[vdW-DF2] Ge2Hg2STe3 (P4/mmm, #123), same cell size and shape as Ge2Sn2STe3: density of states N(E) averaged over approximately EF ± 0.2 eV = 0.419 states/eV per atom
[HSE06] Sn2Cd3SeTe4 (I4mm): density of states N(E) averaged over approximately EF ± 0.2 eV = 0.138 states/eV per atom